First-principles data

formula  symmetry  case  method  remark  result
N on O's site in amorphous In-Zn oxide (In:Zn = 2:1)  -  at an O site originally bonded to Zn at 1.96 Å, Zn at 2.04 Å, In at 2.13 Å, In at 2.20 Å  HISS  a learned potential made the glass; not checked against measurements, and a related check on crystals missed; one site in one model  reaction energy for filling the oxygen vacancy with ½N2 (charge state 0 → -1, Fermi level at the CBM, negative if favorable) 0.39 eV; reaction energy for filling the oxygen vacancy with ½N2 (charge state +2 → -1, Fermi level at the CBM, negative if favorable) 0.35 eV
amorphous-phase InGaZnO4  -  Zn atom (bonded to 4 O; 3.31 Å from the defect) at an O vacancy (charge 0; the missing O was bonded to 2 In, 1 Ga and 1 Zn; nearest metals In at 2.1 Å, Zn at 2.2 Å, In at 2.3 Å, Ga at 2.4 Å and Zn at 3.3 Å)  DFT (r2SCAN)  not checked against measurements; a learned potential made the glass; with the core hole its sign may differ  initial-state contribution to the Zn 1s binding energy shift from the average over Zn atoms in the defect-free film 0.13 eV; initial-state zinc 1s core-electron binding energy minus that of the same atom without the defect 0.21 eV
the aqueous cleavage of the Si-O bond of Si(OH)-O at a bridgehead of the cage Si(OSiH2O)3SiH (a cluster model of SiO2) by HF with H3O⁺  -  3 further explicit waters, etchant at 1 mol/L, its parts already together, an alternative to the lowest path found, associative path  ωB97M-V/C-PCM//B3LYP-D4  this method missed its lab check  maximum Gibbs energy rise from the reactants or any minimum to a later transition state at 25 °C 78.6 kJ mol⁻¹
(100) crystal plane of beta-phase ZrF4, as a surface  -  ligand transfer F* + AlCl(CH3)2 → CH3* + AlFCl(CH3), which hands CH3 to a top Zr atom (originally bonded to 6 F), 1.54 nm² cell  rev-vdW-DF2//r2SCAN+rVV10  not checked against measurements  E_ads before reaction (negative = bound) -1.46 eV; reaction energy from the separated reactants to the separated products 0.46 eV; ΔE_rxn (separated reactants → adsorbed products, before desorption) -1.11 eV; energy change on desorption of the gaseous product 1.57 eV
zinc blende Ge0.5Si0.5  F-43m  niobium dopant on a silicon site, ordered model, charge -1, 2 unpaired electrons, no free-carrier scattering, 1e20 defects/cm³  HSE06 (partly with r2SCAN force constants) + T-matrix and Boltzmann transport  the same calculation in r2SCAN missed its lab check on dopants that give free carriers; leaves out scattering by the defect's spin or reorientation; from a small supercell, whose images affect the defect strongly; the real, disordered material conducts heat much less well  κ_lat at 300 K with boundary scattering (L = 20 nm) 7.41 W m-1 K-1; κ_lat at 300 K with boundary scattering (L = 100 nm) 14.2 W m-1 K-1; κ_lat at 300 K with boundary scattering (L = 1000 nm) 23.7 W m-1 K-1
a-SiO2 with an OH site density of 4.1 sites/nm²  -  reaction O-[C4H12NSi]* + Ta(NMe2)5 → O-Ta(NMe2)4* + [C4H12NSi]NMe2 (Ta(NMe2)5 = pentakis(dimethylamido)tantalum) at a full inhibitor layer of bis(dimethylamino)dimethylsilane (bound by SiMe2(NMe2)2 + H* → SiC4H12N* + C2H7N; 2.1 per nm²), 1.45 nm² cell  optB88-vdW//r2SCAN+rVV10  not checked against measurements; a higher saddle may lie on the way; an unconfirmed saddle; one patch of a glass that a learned potential made; the slab has a lower form  transition-state energy referenced to the reactants at infinite separation 2.13 eV; activation energy Ea referenced to the adsorbed state 3.28 eV
alpha-Al2O3  R-3c  pair made of a chlorine dopant on an oxygen site and a nitrogen dopant on an oxygen site, charge 0, C1 symmetry  PBEsol at r2SCAN's lattice  -  average distance between the defect N atom and 3 neighboring Al atoms 1.852 angstrom
ZrO2 (polar orthorhombic Pca2₁) doped with Cr on 12.5% of the cation sublattice and charge-balanced by vacancies on 3.12% of O sites  -  stress-free, one quasi-random Zr28Cr4O62 cell  r2SCAN+rVV10  -  volume/cation 33.44 Å^3; average anion off-centring along the polar direction, relative to the fluorite sites 0.198 angstrom; net spin moment per supercell from a spin-parallel start 12 μB
acetone adsorbed on bare RuAl(110)  -  coverage 1.00 per nm², intact  rev-vdW-DF2  -  shortest bond from adsorbate C to surface Ru 2.12 angstrom
Ti(NMe2)4 adsorbed on bare Co(0001)  -  coverage 0.68 per nm², intact  r2SCAN+rVV10  -  shortest bond from adsorbate Ti to surface Co 2.71 angstrom; shortest bond from adsorbate N to surface Co 2.09 angstrom; largest-magnitude change in Ti-N bond length on adsorption (signed) 0.113 angstrom; largest-magnitude change in C-N bond length on adsorption (signed) 0.024 angstrom; largest-magnitude change in C-H bond length on adsorption (signed) -0.014 angstrom
elementary step Mo(CH2CHCH2)(CO)* + * → Mo(CO)* + CH2CHCH2* on Mo(111)  -  -  harmonic transition-state theory on RPBE//rev-vdW-DF2  the saddle has no imaginary mode on a rigid slab; DFT didn't follow the whole path  log10 of the forward rate constant in s⁻¹ at 200 °C 5.0; log10 of the forward rate constant in s⁻¹ at 300 °C 6.4; log10 of the forward rate constant in s⁻¹ at 400 °C 7.5; common logarithm of the rate constant of the back reaction in s⁻¹ per site, at 300 °C and unit coverages 9.1
chlorinated monoclinic HfO2(-111), with 2.3 terminal Cl and 6.9 bridging Cl per nm²  -  recoil ejection of Cl from the surface, kick along the outward normal to the Cl atom, which has 2 Cl-Hf bonds to the surface and lies 0.69 Å below the highest atom, 1.31 nm² cell at 0 K  RPBE on r2SCAN geometries  not checked against measurements  frozen-geometry removal energy E_rem of neutral Cl 4.69 eV